DFT results

DD-PBE0 on HSE06 geometries run on diamond cubic Si (Fd-3m), Au on Si's site next to interstitial vanadium (V, which isn't a vacancy), charge 0, spin 1, about C3v symmetry, nucleus: Si with 4 Si at 2.33 to 2.36 Å, 4.79 Å from the atom with the most spin, mean of 3 alike finished: Voronoi spin population of the atom = 0.010 electrons
DD-PBE0 on HSE06 geometries run on rutile SnO2 (P42/mnm), Ga_Sn–In_Sn pair, charge -1, spin 1/2, about Cs symmetry, nucleus: Sn with 6 O at 2.02 to 2.10 Å, 3.77 Å from the atom with the most spin finished: Voronoi spin population of the atom = 0.000 electrons
r²SCAN on HSE06 geometries run on A-La2O3, Ge_La–V_La pair, charge -1, spin 1/2, about C1 symmetry, nucleus: La with 7 O at 2.35 to 2.69 Å, 2.69 Å from the atom with the most spin (remark: this charge is never the stable one) finished: Voronoi spin population of the atom = -0.005 electrons
DFT-HSE06 run on HfZrO4 (Pc), Al on Hf's site next to interstitial H, polar orthorhombic phase, Hf and Zr in alternate (001) planes, charge -1, spin 1/2, about C1 symmetry, nucleus: Zr with 7 O at 2.06 to 2.48 Å, with the most spin (remark: this charge is never the stable one) finished: Voronoi spin population of the atom = 0.508 electrons, l = 0 projected spin population in the atom's PAW sphere = 0.046 electrons, d-orbital spin population in the atom's PAW sphere = 0.373 electrons, N_f↑ − N_f↓ in the atom's PAW sphere = 0.001 electrons
r²SCAN on HSE06 geometries run on 4H-SiC (P63mc), P on Si's site next to Ti on Si's site, 4H polytype, charge 0, spin 1/2, on the quasi-cubic site of Si and the quasi-cubic site of Si, about C1 symmetry, nucleus: P with 4 C at 1.75 to 1.83 Å, part of the defect, 3.16 Å from the atom with the most spin finished: Voronoi spin population of the atom = 0.022 electrons
r²SCAN on HSE06 geometries run on beta-Ga2O3 (C2/m), F on O's site next to Zn on Ga's site, charge +1, spin 1/2, on the Ga site with 4 O at a mean 1.84 Å and the O site with 3 Ga at a mean 1.91 Å, about C1 symmetry, nucleus: F with 1 Zn at 2.02 Å and 2 Ga at 2.07 to 2.10 Å, part of the defect, 3.1 Å from the atom with the most spin finished: Voronoi spin population of the atom = 0.000 electrons
DD-PBE0 on HSE06 geometries run on cubic Y2O3 (Ia-3), Ge_Y–V_O pair, charge -2, spin 1/2, on the Y site with 6 O at a mean 2.28 Å, about C1 symmetry, nucleus: Y with 5 O at 2.23 to 2.29 Å, 3.24 Å from the atom with the most spin finished: Voronoi spin population of the atom = 0.034 electrons
DD-PBE0 on HSE06 geometries run on zinc-blende SiGe (F-43m), Fe on Si's site, an ordered alloy, charge 0, spin 2, about C3v symmetry, nucleus: Ge with 3 Si at 2.39 to 2.40 Å and 1 Fe at 2.47 Å, 2.47 Å from the atom with the most spin finished: Voronoi spin population of the atom = -0.024 electrons